First-principles data

At the DFT (r2SCAN) level, Ca3Y2Sb4 in P21 shows a density of 4.82 g/cm³ and a cohesive energy of 4.03 eV/atom.

According to r2SCAN+rVV10, Ga3Bi5 in P21/m has a density of 8.95 g/cm³, an energy above competing phases of 63 meV/atom, a cohesive energy of 2.67 eV/atom and a states at Fermi level of 0.26 per eV per atom.

In the lab, CoB (Pnma) shows a density of 7.32 g/cm³ (theoretical density). At the DFT (r2SCAN) level, tetragonal CoB in #141 shows a density of 7.55 g/cm³, a cohesive energy of 5.71 eV/atom and a states at Fermi level of 0.379 per eV per atom.

At the DFT (r2SCAN) level, orthorhombic BeGeN2 in #33 shows a density of 4.96 g/cm³ and a cohesive energy of 5.08 eV/atom.

According to DFT (r2SCAN), orthorhombic AlVBO4 in #74 has a density of 4.50 g/cm³, an energy above competing phases of 273 meV/atom and a cohesive energy of 6.22 eV/atom.

According to r2SCAN+rVV10, monoclinic MoPNSe3 in #12 has a density of 5.30 g/cm³, an energy above competing phases of 66 meV/atom and a cohesive energy of 4.19 eV/atom.

At the DFT (r2SCAN) level, Na2BeB2O5 in P21 shows a density of 2.75 g/cm³, an energy above competing phases of 155 meV/atom and a cohesive energy of 5.66 eV/atom.

At the r2SCAN+rVV10 level, RhZrSbSe5 in Pm shows a density of 6.48 g/cm³, an energy above competing phases of 51 meV/atom, a cohesive energy of 4.35 eV/atom and a states at Fermi level of 0.18 per eV per atom.

In the lab, CrGeTe3 (R-3) shows a density of 6.091 g/cm³ (trigonal, 293 K, calculated from X-ray cell). According to r2SCAN+rVV10, rhombohedral CrGeTe3 in #148 has a density of 5.95 g/cm³, an energy above competing phases of -44 meV/atom and a cohesive energy of 3.37 eV/atom.

According to r2SCAN+U, Cu5FeIn6O13 in P-6m2 has a density of 6.32 g/cm³ and an energy above competing phases of 10 meV/atom.

According to rev-vdW-DF2, triclinic La12Cu5AlSi3Te3S25 in #1 has a density of 4.83 g/cm³ and an energy above competing phases of 47 meV/atom.

At the DFT (r2SCAN) level, tetragonal Gd2RuO5 in #84 shows a density of 7.44 g/cm³, an energy above competing phases of 70 meV/atom and a cohesive energy of 6.32 eV/atom.

At the r2SCAN+rVV10 level, monoclinic FeGa2S5 in #13 shows a density of 3.93 g/cm³, an energy above competing phases of 198 meV/atom and a cohesive energy of 3.82 eV/atom.

According to r2SCAN+rVV10, monoclinic Ir2OS3 in #8 has a density of 8.81 g/cm³, an energy above competing phases of 106 meV/atom and a cohesive energy of 5.10 eV/atom.

In experiments on V2WO7 (monoclinic, C2), the density is 5.41 g/cm³ (directly measured, not X-ray). According to r2SCAN+U+rVV10, V2WO7 in P-1 has a density of 5.40 g/cm³ and an energy above competing phases of 90 meV/atom.

At the r2SCAN+rVV10 level, tetragonal Cu5Se3 in #139 shows a density of 6.82 g/cm³, an energy above competing phases of 140 meV/atom, a cohesive energy of 3.63 eV/atom and a states at Fermi level of 0.81 per eV per atom.

According to DFT (r2SCAN), hexagonal CoNi in #187 has a density of 9.22 g/cm³, an energy above competing phases of 31 meV/atom, a cohesive energy of 4.68 eV/atom and a states at Fermi level of 0.92 per eV per atom.

According to DFT (r2SCAN), tetragonal SrCoN in #131 has a density of 5.26 g/cm³, an energy above competing phases of 10 meV/atom, a cohesive energy of 4.35 eV/atom and a states at Fermi level of 0.06 per eV per atom.

According to DFT (r2SCAN), BaRu2O5 in Cmmm has a density of 7.04 g/cm³, an energy above competing phases of 112 meV/atom and a cohesive energy of 5.22 eV/atom.

According to r2SCAN+rVV10, trigonal Th2PaAuAs2 in #164 has a density of 10.93 g/cm³, an energy above competing phases of 151 meV/atom, a cohesive energy of 5.98 eV/atom and a states at Fermi level of 0.90 per eV per atom.

According to DFT (r2SCAN), CaBi2ZrS6 in P21/c has a density of 4.84 g/cm³ and a cohesive energy of 4.22 eV/atom.

According to DFT (r2SCAN), Pt4Au5P in C2/m has a density of 18.10 g/cm³, an energy above competing phases of 17 meV/atom, a cohesive energy of 4.46 eV/atom and a states at Fermi level of 0.33 per eV per atom.

At the r2SCAN+rVV10 level, trigonal In2Ge2S3 in #156 shows a density of 4.73 g/cm³, an energy above competing phases of 27 meV/atom, a cohesive energy of 3.76 eV/atom and a states at Fermi level of 0.01 per eV per atom.

According to r2SCAN+rVV10, monoclinic Pb3S in #12 has a density of 9.51 g/cm³, an energy above competing phases of 31 meV/atom, a cohesive energy of 3.40 eV/atom and a states at Fermi level of 0.26 per eV per atom.